{"formula": "FeNiPdPt", "sg": "Pmmm", "xc": "revPBE", "magnetization M [μB/atom]": 1.16}
{"formula": "As4PdPt", "sg": "P-1", "case": "1 + 1 superlattice", "xc": "MACE-MPA-0 (machine-learned potential)", "atomic volume [Å3/atom]": 20.4}
{"formula": "Co3Ni3N2", "sg": "P312", "case": "2 + 2 superlattice", "xc": "MACE-MPA-0 (machine-learned potential)", "shear modulus (VRH average) [GPa]": 66.00, "modulus of elasticity (Hill average) [GPa]": 177.5, "νH": 0.344, "polycrystalline P-wave velocity [km s⁻¹]": 5.788, "polycrystalline shear wave velocity [km s⁻¹]": 2.819, "Debye temperature ΘD from the average sound velocity [K]": 444.9}
{"formula": "GaInSe2", "case": "nanosheet, two layers, turned 180°, Se over Se", "xc": "r²SCAN+rVV10", "remark": "doubtful", "conduction band minimum below the vacuum level [eV]": 4.59}
{"formula": "BrIIn2", "sg": "C2/m", "case": "2 + 2 superlattice", "xc": "DFT-PBEsol", "K0 [GPa]": 21}
{"formula": "CdSeTeZn", "sg": "Pmm2", "case": "1 + 1 superlattice", "xc": "AM05", "theoretical VBM–CBM gap [eV]": 0.52}
{"formula": "Pb2GeSn", "sg": "P-4m2", "xc": "PET-OMAD-S (machine-learned potential)", "E_f [eV per atom]": 0.22}
{"formula": "Mn2Cu2Cd2AlIn", "sg": "P4mm", "case": "1 + 1 superlattice", "xc": "DFT-PBEsol", "atomic volume [Å3/atom]": 15.3}
{"formula": "CoCu", "sg": "P4/nmm", "case": "2 + 2 superlattice", "xc": "PET-OMat-S (machine-learned potential)", "shear modulus (VRH average) [GPa]": 68.38, "modulus of elasticity (Hill average) [GPa]": 179.9, "νH": 0.315, "polycrystalline P-wave velocity [km s⁻¹]": 5.316, "polycrystalline shear wave velocity [km s⁻¹]": 2.761, "Debye temperature ΘD from the average sound velocity [K]": 409.5}
{"formula": "GeSe4V", "sg": "P-3m1", "case": "1 + 1 superlattice", "xc": "optB86b-vdW", "remark": "doubtful: it includes the strain energy of another functional's geometry", "E_f [eV per atom]": -0.40}
{"formula": "Ge2O8SiSn", "sg": "P1", "case": "1 + 1 superlattice", "xc": "MACE-MPA-0 (machine-learned potential)", "atomic volume [Å3/atom]": 17.0}
{"formula": "Ba2AgAuBi2", "sg": "P-6m2", "case": "1 + 1 superlattice", "xc": "DFT-PBE", "Debye temperature ΘD from the average sound velocity [K]": 166.4}
{"formula": "PdRuFe4", "sg": "Cmmm", "case": "1 + 1 superlattice", "xc": "RPBE", "remark": "doubtful: it includes the strain energy of another functional's geometry", "E_f [eV per atom]": 0.07}
{"formula": "S3SnTeZr", "sg": "P1", "case": "1 + 1 superlattice", "xc": "DFT-r2SCAN", "crystallographic density Dx [g/cm³]": 3.643, "⟨dNN⟩ [Å]": 2.467, "a-axis lattice constant [Å]": 5.985, "lattice constant b [Å]": 6.178, "c lattice constant [Å]": 6.678, "avg. distance from Sn to its 4 NNs [Å]": 2.500}
{"formula": "MoNb2S2Se6W", "sg": "Pm", "case": "2 + 2 superlattice", "xc": "DFT-PBE", "electronic DOS in a window of about ±0.4 eV centered on the Fermi energy [states/eV per atom]": 0.445}
{"formula": "NiSiV6", "sg": "P-4m2", "case": "2 + 2 superlattice", "xc": "DFT (LDA)", "theoretical VBM–CBM gap [eV]": 0.00}
{"formula": "zirconium(IV) telluride", "case": "nanosheet, two layers, turned 180°, Te over Te", "xc": "PBE+D3(BJ)", "electronic DOS in a window of about ±0.2 eV centered on the Fermi energy [states/eV per atom]": 0.306, "interlayer binding energy of the bilayer [J/m^2]": 0.316}
{"formula": "plumbous chloride", "case": "nanosheet, two layers, parallel, Cl over Cl", "xc": "DFT-PBEsol", "ionization energy [eV]": 7.38}
{"formula": "magnesium diiodide", "case": "nanosheet, two layers, parallel, I over a deeper I", "xc": "DFT-HSE06", "ionization energy [eV]": 7.01}
{"formula": "B4CoFeNi2", "sg": "Pmm2", "case": "2 + 2 superlattice", "xc": "DFT (LDA)", "magnetization M [μB/atom]": 0.08}
{"formula": "CdTe2Zn", "sg": "P3m1", "xc": "DFT (LDA)", "atomic volume [Å3/atom]": 30.4}
{"formula": "BiScSe2Te", "case": "nanosheet, two layers, turned 180°, Te over a deeper Se", "xc": "DFT-r2SCAN", "remark": "doubtful", "conduction band minimum below the vacuum level [eV]": 6.47}
{"formula": "Pb2Sn2SeSTe2", "sg": "P4/mmm", "case": "1 + 1 superlattice", "xc": "PET-MAD-S 1.6 (machine-learned potential)", "shear modulus (VRH average) [GPa]": 21.88, "modulus of elasticity (Hill average) [GPa]": 56.43, "elastic stiffness constant C11 [GPa]": 72.27, "elastic stiffness constant C12 [GPa]": 48.93, "elastic stiffness constant C13 [GPa]": 11.30, "elastic stiffness constant C33 [GPa]": 114.3}
{"formula": "MoS2Se2W", "sg": "P-6m2", "case": "2 + 2 superlattice", "xc": "rVV10", "crystallographic density Dx [g/cm³]": 6.977, "⟨dNN⟩ [Å]": 2.504, "a-axis lattice constant [Å]": 3.279, "c lattice constant [Å]": 12.83, "avg. distance from Se to its 3 NNs [Å]": 2.554, "avg. distance from S to its 3 NNs [Å]": 2.455}